{"compound": "ordered Si0.5Ge0.25Sn0.25", "space_group": "Ama2", "system": "(1 0 0) slab, 6.0 Å layer with hydrogen surface passivation", "method": "LDA", "ionization potential (IP) [eV]": 4.7}
{"compound": "WReSe4", "space_group": "Pmmn", "method": "rVV10", "bulk modulus B0 [GPa]": 47}
{"compound": "Mg2SiO4", "space_group": "P-3m1", "system": "tantalum-for-magnesium substitution (site 1 of 2), 1 in every 8 substituted", "method": "MACE-MPA-0 (machine-learned potential)", "ΔE_sub [eV]": 4.8}
{"compound": "InGaNAs", "space_group": "R3m", "system": "(11-20) slab, 7.4 Å thick film", "method": "HISS", "calculated band gap [eV]": 1.1}
{"compound": "ordered PbS0.25Te0.75", "space_group": "P-1", "method": "mBJ", "remark": "doubtful", "electron effective mass [mₑ]": 0.18}
{"compound": "Fe3AlSi2", "space_group": "P4/mmm", "system": "cobalt-for-iron substitution (next to 4 Al, 6 Fe and 4 Si), 1 in every 12 substituted", "method": "rMS-RPBEl", "density of states N(E) averaged over approximately EF ± 0.4 eV [states/eV per atom]": 0.380}
{"compound": "In2Te5", "space_group": "P1", "method": "r2SCAN+D3(BJ)", "unit cell dimension a [Å]": 4.345, "lattice parameter b [Å]": 8.605, "c lattice constant [Å]": 13.65}
{"compound": "P2Se", "space_group": "P21/m", "system": "sulfur-for-selenium substitution, 1 in every 8 substituted", "method": "r2SCAN+rVV10", "ΔE_sub [eV]": -0.2}
{"compound": "GeSiCSn", "space_group": "Pmm2", "method": "r2SCAN", "density of states N(E) averaged over approximately EF ± 0.2 eV [states/eV per atom]": 0.146}
{"compound": "Sr3Ir4Sn4", "space_group": "I-42m", "system": "neutral Sn-on-Ir antisite, 33-atom cell, from the pure elements", "method": "vdW-DF-C09", "remark": "doubtful: it includes the strain energy of another functional's geometry", "E_form [eV]": 1.0}
{"compound": "CsLiHgSe2", "space_group": "I-4m2", "system": "Co substituting for Li, 1 in 5", "method": "PBEsol", "net spin magnetization integrated over the cell [Bohr magnetons]": 2.075, "largest atomic spin magnetic moment [Bohr magnetons]": 1.900}
{"compound": "MgBeSnPbP4", "space_group": "I-4", "method": "r2SCAN", "atomic volume [A^3/atom]": 23}